Calculated properties

When Li2AgAuPd2O4 in Pmm2 ((1,1) superlattice) is calculated with PBE, the calculated E_g is 0.4 eV.
When alpha-Ti in P63/mmc is calculated with LDA, the calculated E_g is 0.0 eV. As measured, Ti (P63/mmc) has a band gap of 0 eV (a metal, no gap).
We ran PBE0 on GeSi2 in I41/amd and found that its calculated E_g is 1.8 eV.
We ran SCAN on a sheet of GeC (double layer, interlayer rotation 180°, C at the Ge top site) and found that its calculated E_g is 2.1 eV.
We ran HSE06@PBE on Ga2AsP in P-4m2 and found that its calculated E_g is 1.6 eV. When GaP0.5As0.5 (alloy, F-43m) is measured, the band gap is 2.05 eV.
When cubic perovskite MgRbF3 is calculated with r²SCAN, the calculated E_g is 7.9 eV.
We ran PBE on LaLu2AlO6 in R3 and found that its calculated E_g is 3.9 eV.
When rock-salt NaCl in Fm-3m is calculated with LDA, the calculated E_g is 4.8 eV. Experimentally, it has a band gap of 8.81 eV.
When a sheet of MoTe2 (two layers, parallel, Te over Te) is calculated with HSE06@PBE (remark: doubtful: the step to a band edge, which was taken from another method's bands, may not hold here), the calculated E_g is 1.4 eV.
When MgCdPbZnTe4 in Cm ((1,1) superlattice) is calculated with HSE06, the calculated E_g is 2.0 eV.
We ran r²SCAN on a sheet of WSTe (two monolayers in the same orientation, sulfur above tungsten) and found that its calculated E_g is 0.2 eV.
When BaCaZrNbO6 in Amm2 ((2,2) superlattice) is calculated with r²SCAN, the calculated E_g is 0.0 eV.
When LiSbS2 in P4/mmm is calculated with PBEsol, the calculated E_g is 0.0 eV.
We ran WC on SnGeSe2 in Cm and found that its calculated E_g is 0.2 eV.
We ran RPBE on Zr2Ti2NbWN6 in P3m1 ((2,2) superlattice) and found that its calculated E_g is 0.0 eV.
When GaSc2N3 in P-3m1 is calculated with PBE, the calculated E_g is 0.8 eV.
When a sheet of ScBiSe2Te (two layers, parallel, Te over a deeper Se) is calculated with PBE+D3(BJ) (remark: doubtful: the gap is so narrow that the bands may be crossed or inverted), the calculated E_g is 0.0 eV.
When Fe2CoNiB4 in Pmm2 (1 + 1 superlattice) is calculated with PBEsol, the calculated E_g is 0.0 eV.
When a sheet of SnSe2 is calculated with r²SCAN, the calculated E_g is 1.1 eV.
We ran LDA on YTaSi2 in Pmc21 and found that its calculated E_g is 0.0 eV.
We ran HSEsol on double perovskite Ba2MnWO6 and found that its calculated E_g is 2.1 eV.
When a sheet of MnBi2Te4 (two layers, parallel, Te over Bi) is calculated with vdW-DF-cx, the calculated E_g is 0.6 eV.
We ran HSE06@PBE on HgAl2S4 in I-4 and found that its calculated E_g is 3.3 eV.
We ran HSE06@PBE on InAlAsP in Pmm2 and found that its calculated E_g is 1.8 eV.
When a sheet of InGaS2 (two layers, turned 180°, S over Ga) is calculated with PBE+D3(BJ), the calculated E_g is 1.5 eV.
We ran r²SCAN on YTaSiGe in Pmc21 ((1,1) superlattice) and found that its calculated E_g is 0.0 eV.
We ran HSE06@PBE on Mg2SnSiO6 in R3 and found that its calculated E_g is 5.0 eV.
We ran HSEsol on a sheet of GaTe (double layer, interlayer rotation 180°, Te at the Ga top site) and found that its calculated E_g is 1.4 eV.
We ran MS2 on V2CP MAX phase in P63/mmc and found that its calculated E_g is 0.0 eV.
When α-Zr in P63/mmc is calculated with PBE, the calculated E_g is 0.0 eV. Experimentally, it has a band gap of 0 eV (hexagonal, a metal, no gap).
When TaWCN in Pmm2 is calculated with LDA, the calculated E_g is 0.0 eV.
When a sheet of Bi2Te3 (two layers, parallel, Te over a deeper Te) is calculated with r2SCAN+rVV10, the calculated E_g is 0.9 eV.